[optB86b-vdW] MoSe2/In2S3 heterobilayer with polar α-In2Se3-type In2S3, 2×2 on √3×√3 cells, rotated by 30°, the polar layer strained to fit, the polar layer's dipole away from MoSe2, which lies on its sixfold side (remark: not checked against measurements; rough, as the gap is nearly or fully closed): interlayer binding energy Eb = 19.19 meV Å⁻², interlayer separation measured between the facing planes of atoms = 3.320 Å
[r2SCAN+rVV10] 3L-WS2 with the stacking sequence AbA CaC AcA, sites lettered from the bottom, anions in capitals (remark: not checked against measurements): Eb per interface = 22.23 meV Å⁻², electrostatic potential jump from the vacuum below to the vacuum above = 54.3 mV, P_2D (out of plane, positive upward) = 0.481 pC/m
[r2SCAN+rVV10] heterostructure of GaSe-type monolayer AlTe on polar monolayer α-In2Se3, 1×1 on 1×1 cells, the polar layer strained to fit, the polar layer's dipole away from GaSe-type AlTe, which lies on its sixfold side (remark: not checked against measurements): interlayer binding energy Eb = 15.98 meV Å⁻², interlayer separation measured between the facing planes of atoms = 3.240 Å, electrostatic potential jump across the slab, top minus bottom vacuum = -1.001 V, electron transfer from the polar layer to GaSe-type AlTe = -7.70 ×10¹² cm⁻²
[LDA] a 5-layer stack of MoS2 in AbA BcB CaC AbA BcB stacking, sites lettered from the bottom, anions in capitals (remark: not checked against measurements; the LDA lacks long-range dispersion): Eb per interface = 12.60 meV Å⁻²
[LDA] antiparallel bilayer of SnS2 on H-MoTe2 sliding from AbA BaC to AbA CbA stacking, sites lettered from the bottom, anions in capitals, strained to a common lattice (remark: not checked against measurements; the LDA lacks long-range dispersion): interlayer binding energy per unit area in the AbA BaC configuration = 14.00 meV Å⁻²
[r2SCAN+rVV10] single MoS2 sheet placed on a single polar sheet of CuInP2S6, 2×2 on 1×1 cells, the polar layer strained to fit, the polar layer's dipole away from MoS2, which lies on its side without the Cu (remark: not checked against measurements): interlayer binding energy Eb = 15.45 meV Å⁻², interlayer separation measured between the facing planes of atoms = 3.320 Å, electrostatic potential jump across the slab, top minus bottom vacuum = -0.529 V, areal density of electrons transferred from the polar layer to MoS2 = 0.83 ×10¹² cm⁻²
[r2SCAN+rVV10] antiparallel bilayer of MoSi2N4 sliding from AbBcBbA BaAcAaB to AbBcBbA CbBaBbC stacking, sites lettered from the bottom, anions in capitals (remark: not checked against measurements): interlayer binding energy (in AbBcBbA BaAcAaB stacking) = 29.12 meV/Å², sliding barrier (out of AbBcBbA BaAcAaB stacking) = 40.17 meV per unit cell, sliding barrier per area (out of AbBcBbA BaAcAaB stacking) = 5.551 meV/Å², sliding barrier (out of AbBcBbA CbBaBbC stacking) = 0.75 meV per unit cell, peak interlayer shear stress (out of AbBcBbA BaAcAaB stacking) = 1166 MPa
[rev-vdW-DF2] single MoS2 sheet placed on a single polar sheet of CuInP2Se6, 2×2 on 1×1 cells, the polar layer strained to fit, the polar layer's dipole towards MoS2, which lies on its side with the Cu (remark: not checked against measurements): interlayer binding energy Eb = 19.29 meV Å⁻², interlayer separation measured between the facing planes of atoms = 3.280 Å, electrostatic potential jump across the slab, top minus bottom vacuum = 0.210 V
[r2SCAN+rVV10] single WS2 sheet placed on a single polar sheet of CuInP2S6, 2×2 on 1×1 cells, the polar layer strained to fit, the polar layer's dipole towards WS2, which lies on its side with the Cu (remark: not checked against measurements): interlayer binding energy Eb = 17.13 meV Å⁻², interlayer separation measured between the facing planes of atoms = 3.310 Å, electrostatic potential jump across the slab, top minus bottom vacuum = 0.491 V, areal density of electrons transferred from the polar layer to WS2 = 1.06 ×10¹² cm⁻²
[LDA] a bilayer of α-In2Se3 (fourfold side down) on α-In2Se3 (fourfold side up) sliding from AcBbA BcCaB to AcBbA CaAbC stacking, at -2% biaxial strain, sites lettered from the bottom, anions in capitals (remark: not checked against measurements; a layer's own planes slip at some shifts, so it may keep its form only by symmetry; the LDA lacks long-range dispersion): interlayer binding energy Eb = 9.82 meV Å⁻²
[r2SCAN+rVV10] 5-layer stack of BN in Ab Ca Ab Ba Ab stacking, sites lettered from the bottom, anions in capitals (remark: not checked against measurements): Eb per interface = 21.44 meV Å⁻², electrostatic potential jump from the vacuum below to the vacuum above = 4.6 mV, P_2D (out of plane, positive upward) = 0.041 pC/m
[LDA] AP-stacked bilayer HfS2 along the sliding path from AbC AcB to AbC BaC, at +2% biaxial strain, sites lettered from the bottom, anions in capitals (remark: not checked against measurements; the LDA lacks long-range dispersion): interlayer binding energy Eb = 9.97 meV Å⁻²
[optB86b-vdW] antiparallel PtSe2-on-HfS2 bilayer along the AbC AcB → AbC BaC sliding path, sites lettered from the bottom, anions in capitals, strained to a common lattice (remark: not checked against measurements; sensitive to the choice of valence shells): interlayer binding energy (in AbC AcB stacking) = 21.36 meV/Å², sliding barrier (out of AbC AcB stacking) = 21.94 meV per unit cell, sliding barrier per area (out of AbC AcB stacking) = 1.892 meV/Å², sliding barrier (out of AbC BaC stacking) = 6.77 meV per unit cell, peak interlayer shear stress (out of AbC AcB stacking) = 380 MPa
[optB86b-vdW] monolayer MoS2 supported on a monolayer of polar α-phase In2Se3, √7×√7 on 2×2 cells, rotated by 19°, the polar layer strained to fit, the polar layer's dipole away from MoS2, which lies on its sixfold side (remark: not checked against measurements): interlayer binding energy Eb = 18.73 meV Å⁻², interlayer separation measured between the facing planes of atoms = 3.220 Å, electrostatic potential jump across the slab, top minus bottom vacuum = -1.010 V
[optB86b-vdW] single BN sheet placed on a single polar sheet of CuBiP2Se6, √7×√7 on 1×1 cells, rotated by 19°, the polar layer strained to fit, the polar layer's dipole towards BN, which lies on its side with the Cu (remark: not checked against measurements): interlayer binding energy Eb = 19.30 meV Å⁻², interlayer separation measured between the facing planes of atoms = 3.410 Å, electrostatic potential jump across the slab, top minus bottom vacuum = 0.485 V
[LDA] an antiparallel bilayer of SnSe2 sliding from AbC AcB to AbC BaC stacking, at -4% biaxial strain, sites lettered from the bottom, anions in capitals (remark: not checked against measurements; the LDA lacks long-range dispersion): interlayer binding energy Eb = 12.54 meV Å⁻²
[optB86b-vdW] parallel-oriented vdW heterobilayer of CdBr2 on InSe whose stacking order changes from AbbA BcA to AbbA CaB by in-plane translation, sites lettered from the bottom, anions in capitals, strained to a common lattice (remark: not checked against measurements; sensitive to the choice of valence shells): interlayer binding energy (in AbbA CaB stacking) = 16.82 meV/Å², sliding barrier (out of AbbA CaB stacking) = 16.37 meV per unit cell, sliding barrier per area (out of AbbA CaB stacking) = 1.180 meV/Å², sliding barrier (out of AbbA BcA stacking) = 15.86 meV per unit cell, peak interlayer shear stress (out of AbbA CaB stacking) = 263 MPa
[rev-vdW-DF2] monolayer ZrS2 on a polar monolayer of α-In2Se3-type Ga2Se3, 1×1 on 1×1 cells, the polar layer strained to fit, the polar layer's dipole away from ZrS2, which lies on its sixfold side (remark: not checked against measurements): interlayer binding energy Eb = 19.22 meV Å⁻², interlayer separation measured between the facing planes of atoms = 3.000 Å
[r2SCAN+rVV10] a 4-layer stack of H-MoTe2 in AbA BcB CbC BcB stacking, sites lettered from the bottom, anions in capitals (remark: not checked against measurements): Eb per interface = 22.34 meV Å⁻², electrostatic potential jump from the vacuum below to the vacuum above = -52.2 mV, P_2D (out of plane, positive upward) = -0.462 pC/m
[r2SCAN+rVV10] a 3-layer stack of GaSe in AbbA BccB CaaC stacking, sites lettered from the bottom, anions in capitals (remark: not checked against measurements): Eb per interface = 14.96 meV Å⁻², electrostatic potential jump from the vacuum below to the vacuum above = -34.7 mV, P_2D (out of plane, positive upward) = -0.307 pC/m
[LDA] 5L-WSe2 in the AbA/BaB/AcA/CbC/BcB stacking configuration, sites lettered from the bottom, anions in capitals (remark: not checked against measurements; the LDA lacks long-range dispersion): Eb per interface = 12.94 meV Å⁻²
[LDA] stack of MoSe2, MoSe2 and WSe2 (bottom to top) in AbA BcB CbC stacking, sites lettered from the bottom, anions in capitals, strained to a common lattice (remark: not checked against measurements; the LDA lacks long-range dispersion): Eb per interface = 13.32 meV Å⁻²
[optB86b-vdW] InSe/Al2Te3 heterobilayer with polar α-In2Se3-type Al2Te3, 1×1 on 1×1 cells, the polar layer strained to fit, the polar layer's dipole towards InSe, which lies on its fourfold side (remark: not checked against measurements; rough, as the gap is nearly or fully closed): interlayer binding energy Eb = 19.33 meV Å⁻², interlayer separation measured between the facing planes of atoms = 3.220 Å, electrostatic potential jump across the slab, top minus bottom vacuum = 0.986 V
[LDA] bilayer of α-In2Se3-type In2S3 (fourfold side down) on α-In2Se3-type In2S3 (fourfold side up) sliding from AcBbA BcCaB to AcBbA CaAbC stacking, sites lettered from the bottom, anions in capitals (remark: not checked against measurements; a layer's own planes slip at some shifts, so it may keep its form only by symmetry; the LDA lacks long-range dispersion): interlayer binding energy Eb = 9.38 meV Å⁻²
[rev-vdW-DF2] InSe/Ga2Te3 heterobilayer with polar α-In2Se3-type Ga2Te3, 1×1 on 1×1 cells, the polar layer strained to fit, the polar layer's dipole towards InSe, which lies on its fourfold side (remark: not checked against measurements; rough, as the gap is nearly or fully closed): interlayer binding energy Eb = 16.79 meV Å⁻², interlayer separation measured between the facing planes of atoms = 3.170 Å, electrostatic potential jump across the slab, top minus bottom vacuum = 0.372 V
[rev-vdW-DF2] heterostructure of GaSe-type monolayer GaTe on polar monolayer α-In2Se3, 1×1 on 1×1 cells, the polar layer strained to fit, the polar layer's dipole towards GaSe-type GaTe, which lies on its fourfold side (remark: not checked against measurements): interlayer binding energy Eb = 16.52 meV Å⁻², interlayer separation measured between the facing planes of atoms = 3.120 Å, electrostatic potential jump across the slab, top minus bottom vacuum = 1.287 V
[optB86b-vdW] a parallel bilayer of PtS2 on HfS2 sliding from AbC AbC to AbC BcA stacking, sites lettered from the bottom, anions in capitals, strained to a common lattice (remark: not checked against measurements; sensitive to the choice of valence shells): interlayer binding energy (in AbC AbC stacking) = 23.16 meV/Å², sliding barrier (out of AbC AbC stacking) = 33.84 meV per unit cell, sliding barrier per area (out of AbC AbC stacking) = 3.055 meV/Å², sliding barrier (out of AbC BcA stacking) = 6.08 meV per unit cell, peak interlayer shear stress (out of AbC AbC stacking) = 641 MPa
[optB86b-vdW] a bilayer of WSSe (Se-W-S from the bottom) on MoSSe (S-Mo-Se from the bottom) sliding from AbA BcB to AbA CaC stacking, sites lettered from the bottom, anions in capitals, strained to a common lattice (remark: not checked against measurements; sensitive to the choice of valence shells): interlayer binding energy per unit area in the AbA CaC configuration = 24.61 meV Å⁻², activation barrier Ea for lateral sliding from the AbA CaC stacking order = 14.67 meV per unit cell, sliding barrier per area (initial stacking AbA CaC) = 1.625 meV Å⁻², sliding barrier (out of AbA BcB stacking) = 13.85 meV per unit cell, maximum interlayer shear stress for sliding out of AbA CaC stacking = 438 MPa
[LDA] parallel-oriented vdW heterobilayer of PtSe2 on GaSe whose stacking order changes from AbbA BcA to AbbA CaB by in-plane translation, sites lettered from the bottom, anions in capitals, strained to a common lattice (remark: not checked against measurements; the LDA lacks long-range dispersion): interlayer binding energy (in AbbA CaB stacking) = 11.41 meV/Å²
[r2SCAN+rVV10] 4 ML MoSe2 with layer sequence (AbA)(BcB)(CaC)(AbA), sites lettered from the bottom, anions in capitals (remark: not checked against measurements): Eb per interface = 21.70 meV Å⁻²
[r2SCAN+rVV10] WS2/Ga2S3 heterobilayer with polar α-In2Se3-type Ga2S3, 2×2 on √3×√3 cells, rotated by 30°, the polar layer strained to fit, the polar layer's dipole away from WS2, which lies on its sixfold side (remark: not checked against measurements): interlayer binding energy Eb = 15.46 meV Å⁻², interlayer separation measured between the facing planes of atoms = 3.390 Å, electrostatic potential jump across the slab, top minus bottom vacuum = -1.524 V, areal density of electrons transferred from the polar layer to WS2 = -0.28 ×10¹² cm⁻²